Calculated properties

According to r2SCAN, rhombohedral Hf5Sc3P8 (R-3m, No. 166) has a stiffness coefficient c11 of 237 GPa, a stiffness coefficient c12 of 65.8 GPa, a stiffness coefficient c13 of 91.8 GPa, a stiffness coefficient c33 of 211 GPa, a stiffness coefficient c44 of 110 GPa and a stiffness coefficient c14 of -36.2 GPa.
At the r2SCAN level, Sc4Mg5In (C2/m) shows a stiffness coefficient c46 of -15.6 GPa.
According to r2SCAN, tetragonal Mn2LaGeSi (I4mm, No. 107) has a stiffness coefficient c11 of 170 GPa, a stiffness coefficient c12 of 35.8 GPa, a stiffness coefficient c13 of 48.7 GPa, a stiffness coefficient c33 of 138 GPa, a stiffness coefficient c44 of 70.2 GPa and a stiffness coefficient c66 of 59.9 GPa.
At the r2SCAN+U level, FeSO4 (Pnma) shows a stiffness coefficient c44 of 42.3 GPa, a stiffness coefficient c55 of 40.8 GPa and a stiffness coefficient c66 of 49.3 GPa.
According to r2SCAN, orthorhombic SnNbTi2 (Cmcm, No. 63) has a stiffness coefficient c11 of 221 GPa, a stiffness coefficient c12 of 85.6 GPa, a stiffness coefficient c13 of 99.7 GPa, a stiffness coefficient c22 of 227 GPa, a stiffness coefficient c23 of 83.7 GPa and a stiffness coefficient c33 of 250 GPa.
According to r2SCAN, monoclinic CoMgSc3 (P21/m, No. 11) has a stiffness coefficient c11 of 106 GPa, a stiffness coefficient c12 of 32.5 GPa, a stiffness coefficient c13 of 23.5 GPa, a stiffness coefficient c22 of 88.6 GPa, a stiffness coefficient c23 of 34.2 GPa and a stiffness coefficient c33 of 111 GPa.
At the r2SCAN+U level, monoclinic KCe(SO4)2·H2O (P21/c, No. 14) shows a stiffness coefficient c11 of 72.3 GPa, a stiffness coefficient c12 of 30.0 GPa, a stiffness coefficient c13 of 31.5 GPa, a stiffness coefficient c22 of 37.6 GPa, a stiffness coefficient c23 of 21.9 GPa and a stiffness coefficient c33 of 79.6 GPa.
At the r2SCAN+U level, rhombohedral VGaSc2O6 (R3, No. 146) shows a stiffness coefficient c11 of 307 GPa, a stiffness coefficient c12 of 202 GPa, a stiffness coefficient c13 of 127 GPa, a stiffness coefficient c33 of 274 GPa, a stiffness coefficient c44 of 37.3 GPa and a stiffness coefficient c14 of 12.8 GPa.
According to r2SCAN, Mg5Zn4Al4 (I4/m) has a stiffness coefficient c11 of 91.7 GPa, a stiffness coefficient c12 of 33.7 GPa, a stiffness coefficient c13 of 55.4 GPa, a stiffness coefficient c33 of 86.6 GPa, a stiffness coefficient c44 of 30.2 GPa and a stiffness coefficient c66 of 25.2 GPa.
According to r2SCAN, cubic InAu4Sr (F-43m, No. 216) has a stiffness coefficient c11 of 102 GPa, a stiffness coefficient c12 of 83.1 GPa and a stiffness coefficient c44 of 19.3 GPa.
According to r2SCAN+rVV10, triclinic C20H31N8O11V3Zn2 (P1, No. 1) has a stiffness coefficient c24 of 3.9 GPa, a stiffness coefficient c25 of 4.6 GPa, a stiffness coefficient c26 of 2.7 GPa, a stiffness coefficient c34 of -1.7 GPa, a stiffness coefficient c35 of 3.0 GPa and a stiffness coefficient c36 of -0.7 GPa.
At the r2SCAN+U level, orthorhombic TiNaF4 (Pbcn, No. 60) shows a stiffness coefficient c44 of 18.6 GPa, a stiffness coefficient c55 of 31.2 GPa and a stiffness coefficient c66 of 52.2 GPa.
At the r2SCAN level, monoclinic Cr5KSe8 (C2/m, No. 12) shows a stiffness coefficient c46 of 7.9 GPa.
According to r2SCAN, orthorhombic Zr4HfSc (Immm, No. 71) has a stiffness coefficient c44 of 48.0 GPa, a stiffness coefficient c55 of 64.9 GPa and a stiffness coefficient c66 of 47.7 GPa.
At the r2SCAN level, monoclinic TmNdS3 (P21/m, No. 11) shows a stiffness coefficient c44 of 49.8 GPa, a stiffness coefficient c55 of 33.7 GPa, a stiffness coefficient c66 of 38.5 GPa, a stiffness coefficient c15 of -6.3 GPa, a stiffness coefficient c25 of -4.5 GPa and a stiffness coefficient c35 of -1.7 GPa.
According to r2SCAN, orthorhombic Nb6Si5 (Ibam, No. 72) has a stiffness coefficient c44 of 91.2 GPa, a stiffness coefficient c55 of 123 GPa and a stiffness coefficient c66 of 119 GPa.
At the r2SCAN level, Pt3GaSi2 (P21/m) shows a stiffness coefficient c46 of -9.1 GPa.
At the r2SCAN+rVV10 level, C36H42Cr (C2) shows a stiffness coefficient c46 of -2.2 GPa.
According to r2SCAN, tetragonal Al2Mn2YC (P4/mmm, No. 123) has a stiffness coefficient c11 of 210 GPa, a stiffness coefficient c12 of 43.3 GPa, a stiffness coefficient c13 of 60.5 GPa, a stiffness coefficient c33 of 183 GPa, a stiffness coefficient c44 of 79.2 GPa and a stiffness coefficient c66 of 74.8 GPa.
At the r2SCAN level, monoclinic Ni2Ca2Ge2N (C2/m, No. 12) shows a stiffness coefficient c46 of 15.1 GPa.
According to r2SCAN, cubic Zn13Yb (Fm-3c, No. 226) has a stiffness coefficient c11 of 182 GPa, a stiffness coefficient c12 of 43.4 GPa and a stiffness coefficient c44 of 40.4 GPa.
According to r2SCAN, HfZrC2 (R-3m) has a stiffness coefficient c11 of 478 GPa, a stiffness coefficient c12 of 114 GPa, a stiffness coefficient c13 of 121 GPa, a stiffness coefficient c33 of 472 GPa, a stiffness coefficient c44 of 187 GPa and a stiffness coefficient c14 of 8.1 GPa.
According to r2SCAN, monoclinic Cs2PtC4N4Br2 (C2/c, No. 15) has a stiffness coefficient c44 of 5.7 GPa, a stiffness coefficient c55 of 1.7 GPa, a stiffness coefficient c66 of 1.9 GPa, a stiffness coefficient c15 of 1.0 GPa, a stiffness coefficient c25 of 2.4 GPa and a stiffness coefficient c35 of 4.1 GPa.
According to r2SCAN+rVV10, K3AlSe3 (P21/c) has a stiffness coefficient c11 of 37.0 GPa, a stiffness coefficient c12 of 11.2 GPa, a stiffness coefficient c13 of 18.8 GPa, a stiffness coefficient c22 of 29.6 GPa, a stiffness coefficient c23 of 12.1 GPa and a stiffness coefficient c33 of 41.0 GPa.